{"formula": "1T-HfS2", "case": "2D sheet, 3 layers", "xc": "DFT-LDA", "EA [eV]": 5.53}
{"formula": "NaCl", "case": "neutral V_Cl, 32-atom cell", "xc": "AM05", "calculated widest DOS gap near the Fermi level EF [eV]": 3.946, "calculated occupied-unoccupied gap [eV]": 0.614, "lab value": "undoped NaCl (Fm-3m): band gap = 8.72 eV (from Wannier series limit, n=1 and 2 lines, optical exciton series)"}
{"formula": "ZrSnGeSiO8", "sg": "Imm2, No. 44", "xc": "r²SCAN", "hole effective mass mh* harmonically averaged over directions [m_0]": 1.588}
{"formula": "ZrSi2", "case": "film, in (001) orientation,, about 9 Å thick, with Ti for the outermost Zr", "xc": "GGA-PBE", "workfunction [eV]": 4.60}
{"formula": "TiPtGe", "sg": "R3m, No. 160", "case": "neutral O_i, under -0.5% of biaxial strain in the (111) plane, 24-atom cell, from the pure elements", "xc": "GGA-PBEsol", "ΔEf [eV]": -0.37}
{"formula": "Cu2Sb", "sg": "P4/nmm", "xc": "AM05", "DOS within ~0.4 eV of EF [states/eV per atom]": 0.288}
{"formula": "Rb2PdC2", "sg": "P-3m1", "case": "(11-20) surface, 5.5 Å film", "xc": "GGA-PBE", "EA [eV]": 0.71}
{"formula": "L12 AuPd3", "xc": "GGA-PBEsol", "DOS within ~0.2 eV of EF [states/eV per atom]": 1.256, "mean magnitude of the group velocity on the Fermi surface [10⁵ m/s]": 2.962}
{"formula": "24H-CdI2", "case": "2D sheet, 4 layers", "xc": "r2SCAN+D3(BJ)", "IP [eV]": 6.60}
{"formula": "As2Se3", "sg": "R-3m, No. 166", "case": "2D sheet, 3 layers", "xc": "PET-OMat-S+D3(BJ) (machine-learned potential)", "cleavage energy [J/m^2]": 0.36}
{"formula": "TiRuIr2O8", "sg": "Pmmm", "xc": "GGA-PBE", "lattice parameter along the a axis [angstrom]": 3.118, "cell parameter along the b axis [angstrom]": 6.446, "c lattice constant [angstrom]": 6.450}
{"formula": "delta′-NbN", "sg": "P6_3/mmc, No. 194", "case": "(10-10) face, 7.7 Å film", "xc": "GGA-PBE", "⟨dNN⟩ [angstrom]": 2.152, "extent of the slab's atomic coordinates along the surface normal [angstrom]": 6.441, "shortest interatomic distance [angstrom]": 2.123}
{"formula": "ZrTiN2", "sg": "C2/m", "case": "Hf substituting for Zr (site 2 of 2), 16.7% Hf", "xc": "r²SCAN", "DOS within ~0.4 eV of EF [states/eV per atom]": 0.385}
{"formula": "ordered HgS0.5Te0.5", "sg": "R3m, No. 160", "xc": "DFT-LDA", "DOS within ~0.2 eV of EF [states/eV per atom]": 0.074}
{"formula": "NbP", "sg": "I4_1md, No. 109", "case": "neutral Li_i, 36-atom cell", "xc": "GGA-PBEsol", "calculated occupied-unoccupied gap [eV]": 0.000}
{"formula": "MnV3Al2B4", "sg": "Cm, No. 8", "xc": "r²SCAN", "theoretical density [g/cm^3]": 5.162, "⟨dNN⟩ [angstrom]": 2.032, "lattice parameter along the a axis [angstrom]": 5.925, "cell parameter along the b axis [angstrom]": 5.979, "c lattice constant [angstrom]": 5.733, "conventional-cell β [degrees]": 105.0}